Simulation summary

HSE06 on r²SCAN geometries run on a-InGaZnO4 (cooling rate 270 K/ps), O atom (bonded to 1 In, 1 Ga and 1 Zn at 1.83 to 2.08 Å), melt-quench model no. 1, without defects (remark: such values missed their lab check; a learned potential made the glass) finished: C_Q (e²qQ/h) of ¹⁷O = 5.05 MHz